{"compound": "SrCaCu2F8", "space_group": "I422", "method": "r²SCAN", "electron effective mass [mₑ]": 3.10}
{"compound": "Ba2Bi2O7", "space_group": "C2/m", "method": "r²SCAN", "electron effective mass [mₑ]": 0.62}
{"compound": "ordered AlAs0.75Sb0.25", "space_group": "R3m", "method": "PBEsol", "electron effective mass [mₑ]": 0.32}
{"compound": "CuCAsS", "space_group": "R3m", "method": "r²SCAN", "remark": "doubtful: the gap is so narrow that the bands may be inverted", "electron effective mass [mₑ]": 0.69}
{"compound": "Ag2Zn2AlGaTe6", "space_group": "P1", "method": "r²SCAN", "electron effective mass [mₑ]": 0.12}
{"compound": "CsCu2P", "space_group": "I41/amd", "method": "AK13", "electron effective mass [mₑ]": 0.54}
{"compound": "C3H5Br5NNb", "space_group": "Pna21", "method": "HSE06+D3(BJ)", "remark": "doubtful", "electron effective mass [mₑ]": 3.36}
{"compound": "Mg2ZnCdO4", "space_group": "P-1", "method": "r²SCAN", "electron effective mass [mₑ]": 0.27}
{"compound": "MnZnGa4O8", "space_group": "F-43m", "method": "r²SCAN", "electron effective mass [mₑ]": 0.25}
{"compound": "NaAgZn2F6", "space_group": "P4/mmm", "method": "SG4", "electron effective mass [mₑ]": 0.50}
{"compound": "Ba4SbTe2I", "space_group": "Cmme", "method": "r²SCAN", "electron effective mass [mₑ]": 0.37}
{"compound": "La4Ti3O12", "space_group": "R-3", "method": "r²SCAN", "remark": "doubtful", "electron effective mass [mₑ]": 1.79}
{"compound": "CaMg5As4", "space_group": "P-3m1", "system": "+2% biaxial strain in the (0001) plane", "method": "PBEsol", "remark": "doubtful: the k-points may have missed a band edge, or a crossing of bands", "electron effective mass [mₑ]": 0.39}
{"compound": "C10H22Cl4Se2Sn", "space_group": "C2/c", "system": "at 1 GPa", "method": "HSE06+D3", "remark": "doubtful", "electron effective mass [mₑ]": 4.30}
{"compound": "ordered Hg0.2Zn0.8Te", "space_group": "R3m", "system": "-1% uniaxial strain along [0001]", "method": "PBEsol", "electron effective mass [mₑ]": 0.05}
{"compound": "C7H7NO2Se4", "space_group": "P21/c", "method": "rMS-RPBEl", "remark": "doubtful", "electron effective mass [mₑ]": 3.51}
{"compound": "C9H11ClN2O", "space_group": "P-1", "system": "at 1.5 GPa", "method": "rVV10", "remark": "doubtful: the cell may not be fully relaxed", "electron effective mass [mₑ]": 4.69}
{"compound": "gamma-glycine (C2H5NO2)", "system": "at 1 GPa", "method": "rVV10", "electron effective mass [mₑ]": 2.24}
{"compound": "InAl5PAs5", "space_group": "P3m1", "method": "PBEsol", "electron effective mass [mₑ]": 0.41}
{"compound": "Sc4InAl2N7", "space_group": "R-3m", "method": "r²SCAN", "electron effective mass [mₑ]": 0.45}
{"compound": "Mg2Ge2S3Se", "space_group": "R-3m", "method": "PBEsol", "remark": "doubtful", "electron effective mass [mₑ]": 0.26}
{"compound": "Cu6TaVTe8", "space_group": "P-4m2", "system": "+1% biaxial strain in the (110) plane", "method": "PBEsol", "electron effective mass [mₑ]": 1.11}
{"compound": "Ba2Y2O5", "space_group": "P4/mmm", "method": "TM", "electron effective mass [mₑ]": 0.72}
{"compound": "scheelite LuNbO4", "space_group": "I41/a", "system": "+2.4% biaxial strain in the (001) plane", "method": "HSE06", "electron effective mass [mₑ]": 2.12}
{"compound": "SrBi2HfO6", "space_group": "R3", "method": "r²SCAN", "electron effective mass [mₑ]": 1.04}
{"compound": "wurtzite CdS", "space_group": "P63mc", "system": "+0.5% uniaxial strain along [1-100]", "method": "rSCAN", "electron effective mass [mₑ]": 0.14, "expt.": "unstrained CdS (wurtzite, P63mc): electron mass = 0.21 m_e (300 K)"}
{"compound": "Cr2SSe2", "space_group": "R-3m", "method": "r²SCAN+rVV10", "remark": "doubtful: the gap is so narrow that the bands may be inverted", "electron effective mass [mₑ]": 0.37}
{"compound": "NaSrSb", "space_group": "P63/mmc", "method": "HSE12", "electron effective mass [mₑ]": 0.13}
{"compound": "GaLuO3", "space_group": "Cmcm", "method": "r²SCAN", "electron effective mass [mₑ]": 0.34}
{"compound": "PbZrO3", "space_group": "Amm2", "system": "+1.5% uniaxial strain along [001], other dimensions held", "method": "r²SCAN", "electron effective mass [mₑ]": 0.37}
{"compound": "C2H4O2SSe", "space_group": "Pc", "method": "LDA", "electron effective mass [mₑ]": 0.99}
{"compound": "Ge6H16O4P2", "space_group": "P-1", "method": "rVV10", "electron effective mass [mₑ]": 0.57}